Computed values

orthorhombic HfMoC (Fmmm) | PBEsol+DMFT | largest lasting moment of a d shell in the paramagnet: 0.106 μB | largest instantaneous moment of a d shell: 1.728 μB | mass enhancement of the quasiparticles: 1.061
tetragonal TiW (P4/nmm) | PET-OMat-S (machine-learned potential) | lowest optical phonon at the zone centre (negative if imaginary): 131.0 cm⁻¹